Simulation summary

ScAsO3 (R3m) | DFT-r2SCAN | m_e* 1.13 m₀